Q: What does r2SCAN meta-GGA give for ZrAu4 [I4/mmm] (remark: doubtful: a reported test of magnetic order or of stability may not show what is said of it)?
A: The density of states within about 0.4 eV of the Fermi level is 0.472 states/eV per atom.